BaHInSn (space group No. 156), point defect Pb$_{In}$, 1 in 9 by DFT (r2SCAN) -> unit cell dimension a 4.804 Å, c-axis lattice parameter 5.437 Å, mean distance between the dopant and the closest atom 2.056 Å, atomic volume change ΔΩ/Ω$_0$ 1.027 %
Li$_{14}$Mn$_2$O$_9$ (space group No. 147) by PBEsol+DMFT -> maximum dynamically screened moment of a d shell in the paramagnetic state 4.756 μB, largest instantaneous d-shell magnetic moment 4.781 μB
Cd$_3$Mg$_2$S$_5$ (11-20) (space group No. 166), 5.6 Å film by DFT-PBEsol (remark: doubtful) -> WF 4.69 eV
HfSe$_8$Sn$_2$Zr (space group No. 164), point defect I$_{Se}$ (site 2 of 4), 1 in 24 by vdW-DF2 (remark: doubtful) -> ΔE$_{sub}$ -0.31 eV